[r2SCAN] AlPd [Pnma]: net spin moment = 0.00 μB/atom
[r2SCAN] GaCuTlO₄ [P2₁/m] (remark: the magnetic order is undecided): net spin moment = 0.00 μB/atom
[r²SCAN+rVV10] InAs [Pnnm]: net spin moment = 0.00 μB/atom
[r²SCAN+rVV10] SnCd₁₀Mg₄Te₁₆ [Cm]: net spin moment = 0.00 μB/atom
[r2SCAN] RuP [P2₁3]: net spin moment = 0.00 μB/atom
[r2SCAN] Zr₄HfMgN₆ [R3̄m]: net spin moment = 0.00 μB/atom
[HSE06] V₂In₂O₇ [Fd3̄m]: net spin moment = 0.18 μB/atom
[r²SCAN+rVV10] MgCs₂Te₂ [P4̄m2]: net spin moment = 0.00 μB/atom